Computed values

At the DFT-HSE06 level, orthorhombic CoNi$_4$Ag$_3$ in Cmmm, #65 (remark: doubtful: the cells may be in different spin or electronic states, so their differences needn't come from the stated change) shows a N(E) within ~0.4 eV of E$_F$ of 0.303 states/eV per atom and a near-E$_F$ spin polarization of -21.74 %. At the vdW-DF-cx level, tetragonal TiSiSb in P4/nmm, #129 (remark: doubtful: it includes the strain energy of another functional's geometry) shows an enthalpy of formation of -0.52 eV per atom. At the DFT-PBEsol level, monoclinic MgAgInSe$_3$(010) in Cm, #8 (6.4 Å film) shows an EA of 4.23 eV. According to PET-OMat-S (machine-learned potential), the (11-20) surface of Hf2S in P63/mmc (5.0 Å film) has a surface energy per unit area of 1.68 J/m2. According to optB88-vdW, orthorhombic TaRh$_2$(010) in Cmmm, #65 (6.0 Å film) has a N(E) within ~0.2 eV of E$_F$ of 0.637 states/eV per atom. According to DFT-HSE06, monoclinic KNO$_2$(010) in P2$_1$/c, #14 (9.5 Å film) has a valence band maximum below the vacuum level of 6.22 eV. According to DFT-PBEsol, the (110) surface of MoCo3Al2 in P4/mmm (7.7 Å film) has a surface energy per unit area of 2.73 J/m2. At the DFT-r2SCAN level, a phosphorus dopant on a boron site (PB) in AlB2-type TiB$_2$ in P6/mmm, #191 (1 in 16) shows a lattice parameter along the a axis of 3.067 Å, a c-axis lattice parameter of 3.254 Å, an average bond length at the dopant site (3 nearest neighbors) of 1.882 Å and a lattice volume change on a per-atom basis of 3.486 %. At the DFT-PBEsol level, the (100) surface of Zr4CoPt in I422 (6.5 Å film) shows an E$_{vac}$ − E$_F$ of 3.14 eV. According to DFT-r2SCAN, a palladium dopant on an iron site (PdFe) (4-fold site) in orthorhombic Fe$_5$B$_2$Si in Fmmm, #69 (1 in 20) (remark: doubtful: it includes the strain energy of another functional's geometry) has a substitutional energy of 1.21 eV. According to PET-OMat-S (machine-learned potential), tetragonal Ru$_4$GeSi$_3$(110) in P4/mmm, #123 (10.4 Å film) has a surface energy per unit area of 1.43 J/m2. At the r²SCAN+SOC level, Ir4PtAl5 in P4/mmm shows a N(E) within ~0.4 eV of E$_F$ of 0.201 states/eV per atom. According to optPBE-vdW, a neutral Sn-on-Pd antisite (site 2 of 3) in Sr2Pd4Sn3As in P-4m2 (30-atom cell, from the pure elements) (remark: doubtful: it includes the strain energy of another functional's geometry) has a defect formation energy of 1.07 eV. At the DFT-PBEsol level, tetragonal HfTaSi in I4/mmm, #139 shows a C33 of 360.0 GPa, a C44 of 89.89 GPa and a ν (Hill average) of 0.329. At the DFT-r2SCAN level, an yttrium dopant on a scandium site (YSc) (next to 1 Ga, 3 Ni, 4 Rh and 6 Sc) in rhombohedral Sc$_4$Rh$_2$NiGa in R$\bar{3}$m, #166 (1 in 16) shows a lattice parameter along the a axis of 4.589 Å, a c-axis lattice parameter of 22.58 Å, an average bond length at the dopant site (14 nearest neighbors) of 3.040 Å and a lattice volume change on a per-atom basis of 1.298 %. According to optB88-vdW, I substituting for Se in rock-salt ScSe in Fm-3m (1 in 16) (remark: doubtful: it includes the strain energy of another functional's geometry) has a substitutional energy of 2.22 eV. According to DFT-r2SCAN, a fluorine dopant on an oxygen site (FO) (site 3 of 4) in orthorhombic MgZnO$_2$ in Cmmm, #65 (1 in 12) has a lattice parameter along the a axis of 4.241 Å, a lattice parameter b of 12.99 Å, a c-axis lattice parameter of 4.288 Å, an average bond length at the dopant site (6 nearest neighbors) of 2.247 Å and a lattice volume change on a per-atom basis of 3.444 %. According to DFT (LDA), a neutral nitrogen-site vacancy (VN) in hexagonal ZnPbTi$_4$N$_2$ in P$\bar{6}$m2, #187 (32-atom cell) has a N(E) within ~0.4 eV of E$_F$ of 0.673 states/eV per atom. According to DFT-r2SCAN, the (010) surface of CrFe2Rh3 in Cmmm (16.8 Å film) (remark: doubtful) has an E$_{vac}$ − E$_F$ of 4.61 eV. At the rev-vdW-DF2 level, BiSb3SeTe5 in Cm shows a volume of 32.3 Å³/atom. According to DFT-HSE06, the (11-20) surface of Cd4HgSe5 in R3m (4.3 Å film) has an EA of 3.65 eV. At the DFT-PBEsol level, rhombohedral SnGe$_4$S$_3$Te$_2$(11$\bar{2}$0) in R3m, #160 (4.0 Å film) shows a surface energy per unit area of 0.23 J/m2. According to r²SCAN+rVV10, a neutral nitrogen interstitial ($\mathrm{N_{i}}$) in tetragonal WRu$_2$Ni in P4/mmm, #123 (32-atom cell) has a N(E) within ~0.4 eV of E$_F$ of 0.677 states/eV per atom. According to mBEEF, the (10-10) surface of PdAgSn2 in P-3m1 (10.8 Å film) has an E$_{vac}$ − E$_F$ of 4.41 eV.